When ordered SnSi2.5Ge0.5C3 (R3m, rhombohedral) is calculated with PBEsol, the N(E) within ~0.4 eV of E_F is 0.107 states/eV per atom, the Voigt–Reuss–Hill shear modulus is 74.80 GPa, the Hill-averaged Young's modulus is 194.0 GPa, the elastic stiffness c11 is 278.3 GPa, the elastic stiffness c12 is 68.50 GPa and the elastic stiffness c13 is 103.5 GPa.
We ran r2SCAN+D3(BJ)-ATM on KScTi2O6 (C2/c) and found that its m_h* (harmonic average over directions) is 2.679 mₑ.
We ran HSE06 on a (110)-oriented Rh2NiGe surface (Fm-3m, cubic) (6.2 Å film) and found that its calculated band gap is 0.0 eV.
We ran LDA on neutral O_i in PoS (P1, triclinic) (24-atom cell, S-rich) (remark: doubtful: it includes the strain energy of another functional's geometry) and found that its energy of formation is -1.0 eV.
When neutral Sb_i in ordered In0.75Ga0.25Sb (P-4m2, tetragonal) (32-atom cell, from the pure elements) is calculated with HSE06 (remark: doubtful: it includes the strain energy of another functional's geometry), the energy of formation is 3.3 eV.
We ran r2SCAN+D3(BJ)-ATM on an atomically thin sheet of PdBr3 (C2/m, monoclinic) (3 layers) (remark: doubtful: the cells may differ in a second way, such as a distortion that only some of them made, so their differences needn't come from the stated change) and found that its N(E) within ~0.2 eV of E_F is 0.780 states/eV per atom.
When neutral La_K (site 1 of 2) in RbK2LaI6 (R3, rhombohedral) (30-atom cell) is calculated with r2SCAN (remark: doubtful: two programs disagree under PBEsol), the calculated largest energy gap near the Fermi level is 3.489 eV.
We ran HSE06 on a (11-20)-oriented Ag4Al3 surface (R3m, rhombohedral) (7.3 Å film) (remark: doubtful: it includes the strain energy of another functional's geometry) and found that its surface formation energy is 0.9 J m-2.
When Ga substituting for Cd in MgCdHg2Se4 (I-42m) (1 in 4) is calculated with r2SCAN, the substitution energy is 0.8 eV.
We ran MACE-MPA-0 (machine-learned potential) on Sn_As (site 2 of 2) in In3N2As (P3m1, trigonal) (1 in 6) and found that its substitution energy is 1.1 eV.
When Pt8Pd (I4/mmm) is calculated with EAM (force field), the lowest zone-center optical phonon frequency (negative if imaginary) is 83.58 1/cm.
When Ti6Ta2Mo (P-3) is calculated with N12, the N(E) within ~0.2 eV of E_F is 1.162 states/eV per atom.